amorphous In-Ga-O with In:Ga = 2:1, Ga atom (bonded to 6 O at 1.85 to 2.13 Å), quenched sample no. 3, free of defects
functional: HSE06 on r2SCAN geometries
remark: such values missed their lab check; a learned potential made the glass
⁷¹Ga QCC (C_Q): -13.2 MHz

monoclinic HfO2 (space group P21/c), Y on Hf's site next to Y on Hf's site, charge -1, spin 1/2, about C1 symmetry, nucleus: Y with 7 O at 2.17 to 2.31 Å, part of the defect, 2.26 Å from the atom with the most spin
functional: DD-PBE0 on HSE06 geometries
remark: a lower, rearranged state exists
∫(ρ↑ − ρ↓) dV over the atom's Voronoi cell: -0.004 electrons

hydroxylated (010) surface of β-Ga$_{2}$O$_{3}$ with OH densities of 5.8 nm⁻² (terminal) and 5.8 nm⁻² (bridging), O atom (in C5H7O2; bonded to C, and to Ga of the surface; accepting an H bond from O) of reacted acetylacetone (enol) (split into C5H7O2 (on Ga) and H (on O)), adsorbed at an areal density of 0.73/nm²
functional: HSE06 ΔSCF on r2SCAN+rVV10 geometries
remark: not checked against measurements; other products may be lower
ΔBE(O 1s) relative to gas-phase acacH (O bonded to C): -0.63 eV

reaction Al(acac)Cl2* → Al(acac)Cl* + Cl* on Al/Cu-terminated θ-CuAl2(101), acac: acetylacetonate
functional: optB88-vdW//rev-vdW-DF2
remark: the same calculation in rev-vdW-DF2 missed its lab check; no saddle, as the path falls straight to the products; the top lies below the separated reactants or products
barrier along the proposed path, relative to the adsorbed reactant: -0.01 eV
energy of the highest point on the proposed path relative to the gas-phase reactant: -1.27 eV

CdTe:Cl (F-43m, N_Cl = 9.0×10²⁰ cm⁻³, 6.25% of Te sites), periodically repeated neutral impurity, at the pure host's r2SCAN+rVV10 lattice constants, SOC not included
functional: HSE06 on r2SCAN geometries
remark: not checked against measurements; the mass is rough, as the band is strongly mixed
doped-to-undoped band velocity ratio at the Fermi surface, corrected for supercell band folding: 0.97

amorphous InGaZnO4 with 6.9 OH per nm², band of the O-H stretch of OH bonded to two Zn (one mode per cell) at the reacting site before the step O-H* + MoO2Cl2 → O-MoO2Cl* + HCl, 1.2 nm² cell
functional: r2SCAN+rVV10
remark: such values missed their lab check in r2SCAN+rVV10; one small patch, and a learned potential made the glass
harm. freq.: 3762 cm-1
ν$_{anh}$ (Morse estimate): 3573 cm-1
harmonic vibrational frequency upon H-to-D isotopic substitution: 2739 cm-1

the reaction CH3CH2I* → C2H5* + I* on Ru(0001) precovered with 4.9 I per nm², 1.02 nm² cell
functional: optB88-vdW//rev-vdW-DF2
remark: the same calculation in rev-vdW-DF2 missed its lab check on clean surfaces' barriers; any barrier to entering the layer is left out; further bonds break past the saddle
apparent activation energy relative to the gas-phase reactant: -0.51 eV

cubic diamond (C), substitutional Pd atom (Pd$_{C}$), charge 0, spin 1, about C3v symmetry, nucleus: Pd with 7 C at 1.85 to 2.50 Å, part of the defect and with the most spin
functional: r2SCAN on HSE06 geometries
∫(ρ↑ − ρ↓) dV over the atom's Voronoi cell: 0.487 electrons

O vacancy with added H near the interface of SiO2 on the polar faces of 4H-SiC (model 3), 0.8 Å into a-SiO$_{2}$ from interface 1 (a-SiO$_{2}$ on Si-face (0001) 4H-SiC)
functional: HSE
remark: one site in one model; its depth differs with its charge
total spin magnetization in charge state 0: 1 Bohr magnetons
H–Si bond length, the shortest bond of the H atom, in charge state 0: 1.460 angstrom
Q(H) from IAO analysis, charge state 0: -0.17 e
highest Hirshfeld atomic spin density, on Si, q = 0: 0.54 Bohr magnetons

GaN, vacancy–Ca complex (Vac$_{Ga}$–Ca$_{Ga}$), M$_{tot}$ = 0 μ_B at q = 0, M$_{tot}$ = 1 μ_B at q = -1
functional: HISS
remark: this method missed its lab check
(-/0) thermodynamic transition level above the valence band edge: 2.05 eV
(-/0) thermodynamic transition level below the conduction band edge: 2.01 eV

one Sr atom on free-standing monolayer 1H-MoS2 with three empty S columns about one ring
functional: RPBE on r2SCAN+rVV10 geometries
remark: the same calculation in r2SCAN+rVV10 missed its lab check; a lower state that displaces an atom of the sheet isn't counted
adsorption energy at the most stable site, relative to the isolated atom (positive = bound): 3.99 eV
energy of the most strongly bound site measured from the adatom state on the pristine sheet: -3.29 eV

thermal ALD of MoSi2 on Si-terminated hexagonal MoSi2(10-11) from MoH2Cp2, then SiH3CH3, doses: 10 Pa for 2 s then 100 Pa for 10 s, with 5 s purges
functional: a mean-field microkinetic model on r2SCAN+rVV10//rev-vdW-DF2 (worse than guessing on published processes)
remark: this model missed its lab check; growth from the precursor alone may be false; the model has no sink for the precursor's carbon, so any that stays limits growth; saturation is unsure, as dense layers rebuild the surface; no growth of MoSi2, with solid C favoured; that may be false, as this functional puts deposition too far uphill; not yet steady
net growth per cycle (GPC) of Mo at 400 °C: 0.016 atoms/nm²
net growth per cycle (GPC) of Si at 400 °C: 0.035 atoms/nm²

gas-phase reaction [Li(OtBu)]2 → 2 Li(OtBu)
functional: a collision-limit estimate on PBE0-D3(BJ)
remark: not checked against measurements
log10 of the upper-bound first-order rate constant (s⁻¹) in the high-pressure limit at 200 °C: -9.2
log10 of the upper-bound first-order rate constant (s⁻¹) in the high-pressure limit at 300 °C: -4.4
log10 of the upper-bound first-order rate constant (s⁻¹) in the high-pressure limit at 400 °C: -1.0

H loss from adsorbed H$_{2}$O$_{2}$ to give OOH* and H* on Ir(111) after preadsorption of 1.9 C5H5 per nm², A = 1.61 nm²
functional: rev-vdW-DF2
remark: this method missed its lab check on clean surfaces' barriers; the layer has a lower arrangement that the search missed; the clean surface's cell may differ in width
coverage-induced shift of the transition-state energy from its clean-surface value, both relative to the gas phase: -0.18 eV

reaction Ni(CH2CHCH2)(Cp)* → Ni(Cp)* + CH2CHCH2* on Si-terminated NiSi2(111) precovered with 5.2 I per nm², A = 1.15 nm²
functional: rev-vdW-DF2
remark: this method missed its lab check on clean surfaces' barriers; any barrier to entering the layer is left out
apparent activation energy relative to the gas-phase reactant: -0.33 eV

GaAs, S–C complex (S$_{As}$–C$_{As}$), net charge 0 e
functional: r²SCAN
q$_{Bader}$(Ga) for one atom 1.3 Å from the defect center: 0.87 e
Ga Bader charge (mean of 2 atoms, 2.9 Å from defect centre): 0.82 e
Ga Bader charge (mean of 2 atoms, 3.2 Å from defect centre): 0.75 e
As Bader charge (mean of 2 atoms, 3.4 Å from defect centre): -0.67 e
q$_{Bader}$(Ga) for one atom 3.9 Å from the defect center: 0.81 e
q$_{Bader}$(Ga) for one atom 4.2 Å from the defect center: 0.76 e

(Sr, W) co-doped monoclinic Hf$_{0.5}$Zr$_{0.5}$O$_{2}$ (P21/c) with 3.12% Sr and 3.12% W on the cation sites, zero external stress, random alloy modelled by one Hf$_{15}$Zr$_{15}$SrWO$_{64}$ SQS
functional: HSE
remark: not checked against measurements
theoretical E$_{gap}$ (counting any defect levels): 3.8 eV

a-SiO$_{2}$ capped with 2.1 trimethylsiloxy and 2.1 OH groups per nm², O atom (in O2; bonded to O, and to C of the surface) of reacted O2 (turned into CH3O2 (with CH3 from the slab, on Si)), adsorbed at an areal density of 0.69/nm²
functional: r2SCAN+rVV10
remark: one small patch, and a learned potential made the glass; the surface is metastable, as it has a lower form; other products may be lower
O–O bond length: 1.48 angstrom
oxygen–carbon bond distance to the surface: 1.41 angstrom
vertical distance above the highest heavy atom of the adsorbate-free surface: -1.4 angstrom

Y interstitial in a-Si$_{2}$N$_{2}$O, charge state +3, averaged over the lowest-energy site in each cell
functional: r²SCAN
remark: a learned potential made the glass; the guest binds to a flaw of the glass in some cells
Q$_{B}$(Y): 2.26 e
net spin magnetization: 0.0 Bohr magnetons

regular Si atom (as a self-trapping site) near the interface of SiO2 on Si(001) (model 3), site in the amorphous SiO$_{2}$ film, 4.1 Å off interface 2, CN = 4 (O)
functional: r²SCAN
remark: one site in one model; shallow levels aren't counted
stable charge q for E$_{V}$ ≤ E$_{F}$ ≤ E$_{C}$ of Si: 0.00 e

pristine copper (100) surface, recoil ejection of Cu from the surface, recoil direction 50° off the outward surface normal, random unblocked azimuth, given to an outermost Cu atom with 8 Cu-Cu bonds to the surface, 1.01 nm² supercell, 0 K
functional: r2SCAN molecular dynamics
remark: not checked against measurements
est. post-escape outward K.E. of Cu (recoil energy 9.283 eV): 0.30 eV
est. post-escape outward K.E. of Cu (recoil energy 10.36 eV): 0.87 eV

AlN, vacancy–Sc complex (Vac$_{Al}$–Sc$_{Al}$), charge -2, spin 1/2, about C1 symmetry, nucleus: Al with 4 N at 1.88 to 1.90 Å, 4.6 Å from the atom with the most spin
functional: HSE
remark: the isotropic part lacks core polarization
²⁷Al principal hyperfine constant A$_{ii}$ (smallest in magnitude): 4.26 MHz
principal ²⁷Al hyperfine coupling of second-largest magnitude: 4.30 MHz
principal ²⁷Al hyperfine coupling of largest magnitude: 7.46 MHz

Ta(110) with 0.8 Cl/nm² on the terrace, etch step *Ta + *Cl → TaCl(g) (the Ta is an adatom, and takes Cl from the terrace), cell area 1.23 nm²
functional: RPBE//r2SCAN+rVV10
remark: not checked against measurements; the open-shell product is less sure
E$_{rxn}$ to the isolated products: 5.95 eV
desorption energy of the volatile product: 5.67 eV
E$_{des}$ (from the most stable adsorbed form found): 5.48 eV

monoclinic ZrO2 (space group P21/c), Ir on Zr's site, net spin 1 μB at charge -4 and 0 μB at charge -5
functional: HISS
remark: it has rearranged away from the named sites; one charge is never the lowest (negative U); such values missed their lab check
vertical optical ionization energy, electron to the conduction band, initial charge state -5: 2.02 eV

O on N's site beside O on N's site in free-standing monolayer h-BN
functional: r2SCAN+rVV10
remark: depends on the cell's size; not checked against measurements
formation energy when neutral (from O2 gas and N2 gas): 0.83 eV

transfer of one hydrogen atom from CH$_{2}$* to the surface, leaving CH*, on IrAl(110) (Al/Ir-terminated, 5.9 preadsorbed Al(CH$_{3}$)/nm²), A = 1.02 nm²
functional: harmonic transition-state theory on rev-vdW-DF2
remark: this method missed its lab check on clean surfaces' barriers; the layer rearranges into a higher form than its reference, and a lower one may exist; may be too fast, as any rise to the separated fragments isn't counted
lg(k$_{fwd}$/s⁻¹) at 200 °C: 6.1
lg(k$_{fwd}$/s⁻¹) at 300 °C: 7.4
lg(k$_{fwd}$/s⁻¹) at 400 °C: 8.3

3C-SiC (space group F-43m), B on C's site, net spin 1 μB at charge 0 and 0 μB at charge -1
functional: HSE
remark: such energies were too low in their lab check
vertical emission energy for radiative capture of an electron by the defect in charge state 0: 1.13 eV
vertical optical ionization energy, electron to the conduction band, initial charge state -1: 1.90 eV
vertical emission energy for radiative capture of a hole by the defect in charge state -1: 0.33 eV
vertical photoionization energy for hole emission from charge state 0: 1.10 eV

N dopant on the O site at the 180° (010) domain wall in orthorhombic Pca2_1 ZrO$_{2}$, tetragonal order retained and polar layers in registry across the DW, defect charge -1, site (0.25, 0.25, 0.25) of the nonpolar reference cell, O site coordination 4, 1 defect/54 Å² of DW, DW propagation by intra-tetrahedral O displacement
functional: HSE06 on r2SCAN+rVV10 geometries
remark: not checked against measurements
E$_{b}$ of the pristine domain wall (same wall area): 0.041 eV

adsorbed SiH$_{3}$CH$_{3}$ → adsorbed SiH$_{2}$CH$_{3}$ + adsorbed H on Ni/Si-terminated NiSi(111) bearing 1.9 Me-amd ligands per nm², 1.54 nm² cell, Me-amd: N,N'-dimethylacetamidinate
functional: optB88-vdW//rev-vdW-DF2
remark: not checked against measurements; the layer rearranges into a higher form than its reference, and a lower one may exist; the search may have missed a lower arrangement of the layer
reaction energy at infinite separation of the adsorbed species: -0.92 eV

Mg_Ga near the Al$_{2}$O$_{3}$/GaN(0001) interface, interface 1 (Al$_{2}$O$_{3}$ on Ga-polar GaN(0001)), 0.6 Å into the GaN
functional: HISS
remark: one site in one model; shallow levels aren't counted
thermodynamically stable charge state for E$_{F}$ at the GaN valence band maximum: 1 e
thermodynamically stable charge state at E$_{F}$ = E$_{CBM}$ in GaN: -1 e

Nb_5/ML-MoSe$_{2}$ (ML = monolayer), unreacted adsorbed state
functional: rev-vdW-DF2
remark: the same calculation in r2SCAN+rVV10 missed its lab check; the flat form isn't level
relative energy of the upright or heaped isomer with respect to the flat-lying isomer: -1.64 eV

solution-phase equilibrium [Cd(C$_{2}$H$_{5}$O$_{7}$P$_{2}$)(H$_{2}$O)$_{4}$]⁻ ⇄ [Cd(C$_{2}$H$_{4}$O$_{7}$P$_{2}$)(H$_{2}$O)$_{4}$]²⁻ + H⁺ (solvent: water), ligand, in any protonation state: 1-hydroxyethane-1,1-diphosphonate
functional: ωB97M-V/SMD//B3LYP-D4 with 12 explicit outer waters
remark: this method missed its lab check; the method's mean absolute error on like measurements is 1.6 log units
dissociation constant (pKa, 25 °C): 7.8
ΔG°_rxn(25 °C): 44.6 kJ/mol